DFT results

Formula  Space group  Method  Result
CSnTi2 MAX phase  -  r2SCAN  Ti 3d orbital occupancy per atom 2.9; DOS-weighted average of E − EF over occupied Ti 3d states -2.62 eV; Sn 5s orbital occupancy per atom 1.4; DOS-weighted average of E − EF over occupied Sn 5s states -7.85 eV; Sn 5p orbital occupancy per atom 2.9; C 2p orbital occupancy per atom 3.4
NH4In(C2O4)2·2H2O  P6222  r2SCAN+rVV10  conduction-band effective mass 11.00 m0
K2VF5  Immm  r2SCAN+U  Bader volume averaged over K sites 20.0 Å3; Bader volume averaged over V sites 7.8 Å3; Bader volume averaged over F sites 16.2 Å3
sodium barium iron arsenide (NaBaFe4As4)  Cmmm  r2SCAN  theoretical bandgap 0.00 eV
calcium cobalt silicide (CaCoSi2)  P21/m  r2SCAN  stiffness coefficient c46 -4.5 GPa
SrSnGe  P63/mmc  r2SCAN  Bader volume averaged over Sr sites 21.7 Å3; Bader volume averaged over Sn sites 35.7 Å3; Bader volume averaged over Ge sites 30.9 Å3
YNi2As2  I4/mmm  r2SCAN  As 4p orbital occupancy per atom 3.7; DOS-weighted average of E − EF over occupied As 4p states -4.97 eV
W-Pd-Pt compound WPdPt14  P4/mmm  r2SCAN  interband imaginary permittivity ε″ at 0.5 eV 198; interband imaginary permittivity ε″ at 0.75 eV 98; interband imaginary permittivity ε″ at 1 eV 63; interband imaginary permittivity ε″ at 1.25 eV 64; interband imaginary permittivity ε″ at 1.5 eV 47; interband imaginary permittivity ε″ at 2 eV 27
lanthanum gold oxide (LaAuO2)  P63/mmc  r2SCAN  conduction-band effective mass 0.51 m0
Ba-Ca-La-Ni compound BaCaLa2Ni  P4/mmm  r2SCAN  average volume per atom 37.5 Å^3/atom
YSc2Rh  Pnma  r2SCAN  principal component of the electric field gradient at the rhodium site 12.3 ×10²¹ V/m²; asymmetry parameter of the electric field gradient at Rh 0.10
Li(H2SeO3)(HSeO3)  Pc  r2SCAN + spin-orbit coupling  VB spin splitting 0.00 meV; magnitude of the conduction-band spin splitting 7 meV; spin-splitting parameter α of the conduction band 0.09 eV Å